{"formula": "(10-10)-oriented GaIr3Hf3Ge2 surface", "sg": "P-62m, hexagonal", "case": "film 22.5 angstroms in thickness", "xc": "HSEsol", "average DOS within approximately ±0.2 eV of the Fermi level [states/eV per atom]": 0.329}
{"formula": "Cu6Ni4Rh3Co", "sg": "Pm, monoclinic", "xc": "BEEF-vdW", "average DOS within approximately ±0.4 eV of the Fermi level [states/eV per atom]": 0.983, "spin polarisation of the electronic states near the Fermi level [%]": -41.21, "maximum site-projected spin moment [μ_B]": 1.604}
{"formula": "CoPd5", "sg": "Cmmm", "case": "(100) surface, 7.6 Å film", "xc": "HSE03", "WF [eV]": 4.89}
{"formula": "PtGaSi", "sg": "P4/nmm", "case": "neutral Pt-on-Si antisite, 24-atom cell, from the pure elements", "xc": "MS0", "remark": "doubtful: it includes the strain energy of another functional's geometry", "energy of formation [eV]": 0.83}
{"formula": "(11-20)-oriented ordered BaS0.25Se0.75 surface", "sg": "R-3m, rhombohedral", "case": "film 4.6 angstroms in thickness", "xc": "r2SCAN+D4", "E_vac − E_CBM [eV]": 1.34}
{"formula": "ordered TiPtSe3.5Te0.5", "sg": "Pm, monoclinic", "case": "neutral Pt_Ti (site 2 of 2), 24 atoms per supercell", "xc": "DFT-r2SCAN", "average DOS within approximately ±0.4 eV of the Fermi level [states/eV per atom]": 0.277}
{"formula": "W2MoCa4SeO16", "sg": "P2, monoclinic", "xc": "DFT-PBEsol", "atomic volume [A^3/atom]": 12.6}
{"formula": "Cu3AsS4", "sg": "P-43m, cubic", "case": "neutral Cl_i, 32 atoms per supercell", "xc": "vdW-DF2", "average DOS within approximately ±0.4 eV of the Fermi level [states/eV per atom]": 0.324}